| Compound | Symmetry | Case | Method | Remark | Result |
|---|---|---|---|---|---|
| Zn4SeS3 | No. 215 | Si_S defect, an ordered alloy, in the growth that favours it most, with chemical potentials relative to the elements of 0 eV for Si and -1.97 eV for S | r²SCAN with HSE06 band edges | an unsure finite-size correction; not checked against measurements | charge-state +4 formation energy (E_F at the VB maximum) 0.29 eV |
| rhombohedral LaAlO3 | No. 167 | Ta_La defect, in the growth that favours it most, with chemical potentials relative to the elements of 0 eV for Ta and -3 eV for La | r²SCAN with HSE06 band edges | not checked against measurements | charge-state +2 formation energy (E_F at the VB maximum) -3.81 eV; charge-state +1 formation energy (E_F at the VB maximum) -0.36 eV; charge-state 0 formation energy (E_F at the VB maximum) 3.73 eV; charge-state -1 formation energy (E_F at the VB maximum) 8.82 eV; defect formation energy with E_F halfway between the VBM and CBM 1.51 eV |
| rocksalt PbSe | No. 225 | C_Pb defect, with the pure elements as reservoirs | hybrid DFT (HSE06) | a lower state may be missing; not checked against measurements | charge-state +1 formation energy (E_F at the VB maximum) 5.02 eV |
| FeSi-type RuSi | - | Ar_i defect, in the growth that favours it most, with chemical potentials relative to the elements of 0 eV for Ar | r²SCAN with HSE06 band edges | an unsure finite-size correction; a lower state may be missing; not checked against measurements | charge-state +2 formation energy (E_F at the VB maximum) 11.86 eV; charge-state +1 formation energy (E_F at the VB maximum) 12.28 eV; charge-state 0 formation energy (E_F at the VB maximum) 12.87 eV; defect formation energy with E_F halfway between the VBM and CBM 12.60 eV |